First-principles data

reaction 5 Mo(C6H6)2(g) + 3 SiH4(g) -> Mo5Si3(s) + 10 C6H6(g) + 6 H2(g), per formula unit of Mo5Si3 by r²SCAN+rVV10//rev-vdW-DF2 (remark: this method missed its lab check, putting depositions too far uphill) → electronic reaction energy -11.11 eV, reaction free energy with each gas at 1 bar (200 °C) -16.49 eV, reaction free energy with each gas at 1 bar (300 °C) -17.57 eV, reaction free energy with each gas at 1 bar (400 °C) -18.67 eV